Calculated properties

HSE06 gives YScSe2 (space group P-3m1) a calculated band gap of 0.00 eV. OFR2 predicts that a Mo substitutional on Ti (MoTi) in Ti2GaN (space group P63/mmc) (substituted fraction x = 1/16) has a density of states within about 0.4 eV of the Fermi level of 0.438 states/eV per atom. optB88-vdW predicts that the (10-10) surface plane of Sc2HfZn6 (space group P6/mmm) (thickness t = 12.9 Å) (remark: doubtful: it includes the strain energy of another functional's geometry) has a surface energy of 1.57 J/m2. DD-RSH-CAM predicts that a Cd substitutional on Na (CdNa) (site 1 of 2) in weberite-type Na2NiGaF7 (substituted fraction x = 1/8) (remark: not the ground state) has a calculated widest gap near the Fermi level of 6.047 eV, a calculated gap between filled and empty levels of 3.050 eV, a net spin moment of the cell of 9 μB and a largest spin moment on one atom of 1.882 μB. PET-OMat-S (machine-learned potential) predicts that a Cd substitutional on Au (CdAu) in PdAuSn (space group I4mm) (substituted fraction x = 1/9) has a substitution energy of -0.08 eV. r2SCAN gives the (10-10) surface plane of NiAgCu4 (space group P-3m1) (thickness t = 9.0 Å) a work function of 4.51 eV. HSE06 gives a Hg substitutional on Al (HgAl) in TiNb2Ru4Al (space group R-3m) (substituted fraction x = 1/4) a density of states within about 0.4 eV of the Fermi level of 0.336 states/eV per atom. HSE06 gives the (110) surface of Cd2SnO4 (space group C2/m) (12.5 Å film) an electron affinity of 4.95 eV. PBEsol gives a (110)-oriented slab of Rb2MnCu2Te4 (approximately 8 Å thick, indexed in the ordered unit cell, with S on the outermost Te sites) a largest spin moment on one atom of 2.887 μB. r2SCAN predicts that ZrMoO4 (space group I41/amd) has a hole mass (harmonic mean over directions) of 2.079 m_e and a largest spin moment on one atom of 1.445 μB. PBEsol gives the (010) surface plane of Sc6NiGa5 (space group Cmmm) (thickness t = 20.8 Å) a surface energy of 1.32 J/m2. SevenNet-0 (machine-learned potential) gives a neutral Te-on-Pb antisite (TePb) (site 5 of 6) in Pb6Cd2SeTe7 (space group Pm) (32-atom cell, μi = μi(pure element)) a formation energy of 1.19 eV.